Calculations on monoclinic calcium dioxide in C2/c, #15 with HSE06 yield a calculated E_g of 4.95 eV.
With PBEsol, we obtain for trigonal Bi2Mn2Eu in P-3m1, #164 (remark: not the ground state) an atomic volume of 27.1 Å^3/atom.
With r2SCAN, we obtain for orthorhombic GaZn2LaGe in Imm2, #44 a resistivity ρ at 300 K of 36.0 μΩ cm.
Calculations on GeS2 in P63mc (on the lattice of TiS2) with rVV10 yield a wavenumber of the lowest-lying optical phonon at the Brillouin zone centre (negative if imaginary) of 31.45 cm^-1.
Calculations on orthorhombic RuWV4 in Cmmm, #65 with PET-OMat-S (machine-learned potential) yield an E_f of -0.21 eV per atom.
Calculations on cubic Zn4RhSc in F-43m, #216 with BLYP yield a calculated E_g of 0.32 eV.
With HSE06, we obtain for TiSi2C3 in P3m1 (remark: doubtful: it includes the strain energy of another functional's geometry) an E_f of -0.21 eV per atom.
With MS1, we obtain for rhombohedral AlScPAs in R3m, #160 an electron effective mass of 1.64 m_0.